Calculations on gaseous Sb(OH)(OiPr)2 (name: hydroxodiisopropoxoantimony) with ωB97M-V//ωB97X-D3(BJ) yield a Sb 5p AO contribution to the excess-electron MO (optimized anion) of 75 %, an O 2p AO contribution to the excess-electron MO (optimized anion) of 21 % and an RMS radius of the excess-electron orbital in the relaxed anion of 1.9 angstrom.